DFT results

Crystal, System, Theory, Remark, Result
adsorbate-free Si(001)-(2×1), "reaction GeH3CH3(g) → GeH2CH3* + H* (dissociative adsorption) at the two atoms of one dimer (bare Si and bare Si), 2.36 nm² cell", transition-state theory on HSE06-D3(BJ)//r²SCAN+rVV10, r2SCAN+rVV10 missed its lab check on barriers, log10 of the rate constant in s⁻¹ from the adsorbed state at 800 °C 10.8; log10 of the rate constant in s⁻¹ from the adsorbed state at 1000 °C 11.0
"Si0.5Ge0.5(100)-(2×1), with one Cl on each dimer atom", "etch step (*Ge)GeCl3 + Cl(g) → *Ge• + GeCl4(g) (Cl• breaking the last Ge-Ge back bond; once the site has reacted with 2 Cl2), at a site where one Ge atom starts bonded to Cl at 2.17, Cl at 2.17, Cl at 2.18, Ge at 2.57 Å, 1.22 nm² cell", transition-state theory on RPBE//r²SCAN+rVV10, r2SCAN+rVV10 missed its lab check on barriers; a lower path may exist; includes the strain of a crowded layer; one random arrangement of the alloy; semilocal DFT tends to lower or remove radicals' barriers, log10 of the rate constant (s⁻¹) from the adsorbed state at 25 °C 5.1
α-cristobalite SiO2(101) with 4.9 single silanols per nm², "reaction O-H* + SiHCl3 → O-SiHCl2* + HCl (first ligand exchange), 1.63 nm² cell", transition-state theory on r²SCAN+rVV10, this method missed its lab check on barriers, log10 of the rate constant in s⁻¹ from the adsorbed state at 300 °C 5.1; log10 of the rate constant in s⁻¹ from the adsorbed state at 400 °C 6.0
otherwise hydrogen-terminated 4H-SiC(0001) surface, "reaction SiH3* + H* → SiH2* + H2(g) (elimination from an adsorbed fragment; the group's H leaves with the other site's H, and its Si atom bonds to that site) at two neighbouring top atoms (Si-SiH3 and Si-H), 0.98 nm² cell", transition-state theory on RPBE//r²SCAN+rVV10, not checked against measurements, "log₁₀ k at 1100 °C (barrier crossing, k in s⁻¹) 2.2; log₁₀ k at 1350 °C (barrier crossing, k in s⁻¹) 3.9; log₁₀ k at 1600 °C (barrier crossing, k in s⁻¹) 5.1"